DFT results

| Formula | Symmetry | Theory | Volume per atom [Å³ per atom] |
|---|---|---|---|
| Ca2AgSn3 | Cm | r²SCAN | 26.5 |
| Sr2YPaN4 | P2/m | r²SCAN | 16.6 |
| La5Pb3S | P63/mcm | r²SCAN | 32.2 |
| Zr2Pd3Ag | P4mm | r²SCAN | 17.6 |
| YSc2ZrAs4 | P2/m | r²SCAN | 21.4 |
| LaYAg | Cmcm | r²SCAN | 29.5 |
| TaPdPtCu | I-4m2 | r²SCAN | 14.6 |
| RbAcMgSe3 | P21/m | r2SCAN+rVV10 | 35.2 |
| Zn(H2SO4)2(HSO4)2 | P21/c | r2SCAN+rVV10 | 10.5 |
| V3O(PO4)3 | P21/m | r2SCAN+U | 12.6 |
| Sc2PtSe | Cmcm | r²SCAN | 19.8 |
| Sc2Mn3Ir | P63/mmc | r²SCAN | 16.4 |
| Ca2AgPaS5 | Cmc21 | r2SCAN+rVV10 | 25.0 |
| TiFeGa5 | P4/mmm | r²SCAN | 15.2 |
| MnNi5S | P4/mmm | r²SCAN | 11.5 |
| CrIrAl5 | P4/mmm | r²SCAN | 15.9 |
| MgZn2Cr3O8 | R-3m | r2SCAN+U | 10.3 |
| CsRb2KCl4 | P2/m | r2SCAN+rVV10 | 35.6 |
| Rh2AlSi2 | P-3m1 | r²SCAN | 14.4 |
| Pd5AuIn3 | P63/mcm | r²SCAN | 17.0 |
| NiCu | P-3m1 | r²SCAN | 11.0 |
| CoRh3Pt | Cmcm | r²SCAN | 13.6 |
| Tl3CuAu2Cl9 | P-3m1 | r2SCAN+rVV10 | 24.1 |
| MgPdGa6 | C2/m | r²SCAN | 17.8 |
| NbIrCuAl | F-43m | r²SCAN | 14.6 |
| MnRhCuSn | F-43m | r²SCAN | 15.1 |
| Na4Np3PuTe8 | R-3m | r2SCAN+rVV10 | 32.6 |
| LaCuSiN | P4/nmm | r²SCAN | 15.8 |
| KTlHgSnTe4 | I222 | r2SCAN+rVV10 | 32.9 |
| K2Mg(CO3)2·4H2O | P21/c | r2SCAN+rVV10 | 9.9 |
| K2NpI2Cl4 | I4/mmm | r2SCAN+U | 36.1 |
| BaZnP2 | I4/mmm | r²SCAN | 22.8 |